Simulation summary

4H-SiC (P6_3mc, hexagonal), C-site Co, 4H crystal, defect of charge -1, Co shifted off the k-type C site as in a vacancy-interstitial complex, carrier-phonon scattering omitted, orientation-averaged by PBEsol (partly with r2SCAN force constants) + T-matrix and Boltzmann transport (remark: the same calculation in r2SCAN missed its lab check on dopants that give free carriers; the defect's scattering is probably a little low; rough, as it's largely extrapolated to long waves; from a small supercell, whose images affect the defect strongly) => κ_ph (T = 300 K, n_def = 1 × 10²¹ cm⁻³) 47.6 W/(m K)